Simulation summary

formula, system, functional, remark, "E_B(In 3d5/2) (adsorbate-free surface E_vac = 0, calibrated to one experimental line) [eV]"
bare amorphous InGaZnO4 substrate, "In atom (in C4H10In; bonded to 2 C, and to 2 O of the surface) of reacted InEt3 (split into C4H10In (on O) and C2H5 (on In)), coverage 0.86 per nm²", r2SCAN ΔSCF on r2SCAN+rVV10 geometries, "its lab check passed, but had no case like this; one small patch, and a learned potential made the glass; its calibration, in a metal, may not carry over; other products may be lower", 450.19